Simulation summary

Compound, Symmetry, System, Functional, Remark, Result
Ba2HfS2Se2, I4/mmm, -, rVV10+SOC, -, bulk modulus 56 GPa
monoclinic RuNi3Nb8, "C2/m, No. 12", "-3% biaxial strain in the (001) plane, other dimensions held", DFT (r2SCAN), -, "density of states within about 0.4 eV of the Fermi level 0.892 states/eV per atom; energy relative to the unstrained cell 39.54 meV/atom; mean in-plane stress, positive in tension -14.31 GPa"
Mn4SSe3, Cm, on the lattice of Zn4SSe3, r2SCAN+rVV10, -, density of states within about 0.2 eV of the Fermi level 0.191 states/eV per atom; spin polarisation near the Fermi level -56.31 %; largest spin moment on one atom 4.421 μB
trigonal VNb3Si2C2, "P3m1, No. 156", -, DFT (r2SCAN), -, formation energy -0.60 eV/atom
hexagonal HfTi6SiC4, "P-6m2, No. 187", -, HSE12s, -, density of states within about 0.4 eV of the Fermi level 0.342 states/eV per atom
tetragonal AlGaScN3, "I4mm, No. 107", +4.5% biaxial strain in the (110) plane, hybrid DFT (HSE06), -, computed band gap 2.05 eV
trigonal WSi5C6, "P3m1, No. 156", -, DFT (r2SCAN), -, formation energy -0.14 eV/atom
ScAlN2, P4/mmm, +2.4% biaxial strain in the (001) plane, hybrid DFT (HSE06), -, volume 10.3 Å³/atom
cubic WVNbTi, "F-43m, No. 216", "+1.5% biaxial strain in the (001) plane, other dimensions held", vdW-DF3-opt2, without LO-TO splitting, highest zone-center phonon 226 cm-1
tetragonal Ti2Zr2GeSi, "P4mm, No. 99", +1% biaxial strain in the (001) plane, DFT (r2SCAN), -, "density of states within about 0.2 eV of the Fermi level 0.833 states/eV per atom; energy relative to the unstrained cell 2.964 meV/atom; mean in-plane stress, positive in tension 2.591 GPa"
rhombohedral YNaSSe, "R3m, No. 160", -, hybrid DFT (HSE06), -, formation energy -2.00 eV/atom
orthorhombic Pb3Fe2Mn, "Cmmm, No. 65", -, hybrid DFT (HSE06), -, magnetic moment 1.59 μB/atom
Zn2SnO4, Pbam, -, DFT (PBEsol), -, formation energy -1.55 eV/atom
trigonal InHgKBr6, "P312, No. 149", -, DFT (PBEsol), -, shear modulus (Hill average) 4.32 GPa; Young's modulus (Hill average) 11.70 GPa; elastic constant C11 29.37 GPa; elastic constant C12 17.74 GPa; elastic constant C13 9.48 GPa
orthorhombic Sr3SeTe2, "Immm, No. 71", -, DFT (PBEsol), -, static dielectric constant 12.1
rhombohedral SbCrO3, "R3c, No. 161", -, vdW-DF-cx, -, volume 11.6 Å³/atom